According to r2SCAN meta-GGA, tetragonal intermetallic MnRhCuAu (I4̄m2) has an absolute local spin moment on Mn including SOC of 4.00 μ_B.

According to r2SCAN meta-GGA, tetragonal intermetallic Hf₃FeRu₄ (P4/mmm) has an absolute local spin moment on Fe including SOC of 3.46 μ_B and a spin contribution to the total magnetic moment with SOC of 4.55 μB per formula unit.

According to r2SCAN meta-GGA, Pd14PtSe (Amm2) has an absolute local spin moment on Pt including SOC of 0.18 μ_B and a spin contribution to the total magnetic moment with SOC of 3.08 μB per formula unit.

At the r2SCAN+rVV10 level, PaHSBr (R3m) shows an absolute local spin moment on Pa including SOC of 0.67 μ_B and a spin contribution to the total magnetic moment with SOC of 0.94 μB per formula unit.

According to r2SCAN meta-GGA, monoclinic intermetallic MnPt₈Al₂ (C2/m) has an absolute local spin moment on Mn including SOC of 4.02 μ_B.

According to r2SCAN meta-GGA, Na2NpO4 (Pbam) has an absolute local spin moment on Np including SOC of 0.83 μ_B.

At the r2SCAN meta-GGA level, tetragonal manganese nickel telluride (MnNi₅Te) (P4/mmm) shows an absolute local spin moment on Mn including SOC of 3.66 μ_B and a spin contribution to the total magnetic moment with SOC of 6.14 μB per formula unit.

At the r2SCAN meta-GGA level, PuNi5 (P6/mmm) shows an absolute local spin moment on Pu including SOC of 4.39 μ_B, an absolute local spin moment on Ni including SOC of 0.51 μ_B and a spin contribution to the total magnetic moment with SOC of 2.73 μB per formula unit.

At the r2SCAN meta-GGA level, cubic intermetallic Ta₆FeIn (Pm3̄) shows an absolute local spin moment on Fe including SOC of 2.52 μ_B.

At the r2SCAN+rVV10 level, Cs3La2PaSe6 (C2/m) shows an absolute local spin moment on Pa including SOC of 1.08 μ_B.

According to r2SCAN meta-GGA, hexagonal hafnium iron phosphide (HfFeP) (P6̄2m) has an absolute local spin moment on Fe including SOC of 1.96 μ_B.

At the r2SCAN meta-GGA level, Nb6VW5 (Immm) shows an absolute local spin moment on V including SOC of 1.49 μ_B.

According to r2SCAN+U, tetragonal strontium chromium hafnium oxide (Sr₂CrHfO₆) (I4/m) has an absolute local spin moment on Cr including SOC of 1.66 μ_B.

According to r2SCAN meta-GGA, hexagonal intermetallic EuPd₂Pt₃ (P6/mmm) has an absolute local spin moment on Eu including SOC of 6.62 μ_B.

According to r2SCAN meta-GGA, orthorhombic intermetallic MoCrCoIr (Pmmm) has an absolute local spin moment on Mo including SOC of 0.49 μ_B, an absolute local spin moment on Cr including SOC of 2.30 μ_B, an absolute local spin moment on Co including SOC of 1.33 μ_B and a spin contribution to the total magnetic moment with SOC of 0.59 μB per formula unit.

According to r2SCAN meta-GGA, YbCr4Al8 (I4/mmm) has an absolute local spin moment on Cr including SOC of 2.93 μ_B.

According to r2SCAN meta-GGA, Y2CrPt9 (P4/mmm) has an absolute local spin moment on Cr including SOC of 3.17 μ_B.

According to r2SCAN+rVV10, Yb2MgSe4 (Fd-3m) has an absolute local spin moment on Yb including SOC of 0.59 μ_B.

At the r2SCAN meta-GGA level, cubic intermetallic NaEuTlSn (F4̄3m) shows an absolute local spin moment on Eu including SOC of 6.84 μ_B.

According to r2SCAN meta-GGA, rhombohedral intermetallic Ni₂Pt₃ (R3̄m) has an absolute local spin moment on Ni including SOC of 1.09 μ_B and an absolute local spin moment on Pt including SOC of 0.20 μ_B.

According to r2SCAN+rVV10, monoclinic potassium sodium neptunium selenide (K₃NaNp₂Se₆) (C2/m) has an absolute local spin moment on Np including SOC of 2.88 μ_B.

According to r2SCAN+rVV10, hexagonal yttrium molybdenum antimonide (Y₆MoSb₂) (P6̄2m) has an absolute local spin moment on Mo including SOC of 0.60 μ_B and a spin contribution to the total magnetic moment with SOC of 0.71 μB per formula unit.

At the r2SCAN meta-GGA level, Ba3LuIr2O9 (P63/mmc) shows an absolute local spin moment on Ir including SOC of 0.12 μ_B and a spin contribution to the total magnetic moment with SOC of 0.67 μB per formula unit.

At the r2SCAN meta-GGA level, monoclinic SrPu(PO₄)₂ (C2/m) shows an absolute local spin moment on Pu including SOC of 3.39 μ_B and a spin contribution to the total magnetic moment with SOC of 3.85 μB per formula unit.

At the r2SCAN+rVV10 level, trigonal yttrium mercury technetium oxide (YHgTc₂O₈) (P3̄m1) shows an absolute local spin moment on Tc including SOC of 0.20 μ_B and a spin contribution to the total magnetic moment with SOC of 0.99 μB per formula unit.

According to r2SCAN+U+rVV10, tetragonal potassium lithium manganese iodide (KLiMnI₄) (I4̄) has an absolute local spin moment on Mn including SOC of 4.56 μ_B.

At the r2SCAN+U level, monoclinic potassium lithium plutonium chloride (KLiPu₂Cl₈) (P2/m) shows an absolute local spin moment on Pu including SOC of 4.53 μ_B.

According to r2SCAN+U, monoclinic indium neptunium bromide (In₃NpBr₆) (P2₁/c) has an absolute local spin moment on Np including SOC of 3.65 μ_B and a spin contribution to the total magnetic moment with SOC of 3.88 μB per formula unit.

At the r2SCAN meta-GGA level, monoclinic cesium sodium iridium oxide (Cs₂Na₂IrO₄) (C2/m) shows an absolute local spin moment on Ir including SOC of 1.13 μ_B and an absolute local spin moment on O including SOC of 0.26 μ_B.

At the r2SCAN+U level, rhombohedral ytterbium uranium oxide (YbUO₄) (R3̄m) shows an absolute local spin moment on Yb including SOC of 0.70 μ_B and an absolute local spin moment on U including SOC of 0.70 μ_B.

At the r2SCAN meta-GGA level, trigonal CdCm₆Si₂S₁₄ (P3) shows a Cm-site μ_spin magnitude (incl. SO coupling) of 6.56 μ_B.

According to r2SCAN+rVV10, tetragonal francium americium chloride (Fr₂AmCl₆) (I4/mmm) has an absolute local spin moment on Am including SOC of 4.84 μ_B and a spin contribution to the total magnetic moment with SOC of 4.85 μB per formula unit.